DFT results

According to WC, LiScIrP (F4̄3m) has a calculated lowest direct band-gap energy E_dir of 0.379 eV. At the r2SCAN+D4 level, K2CuGaF6 (C2/m) shows a calculated lowest direct band-gap energy E_dir of 3.297 eV.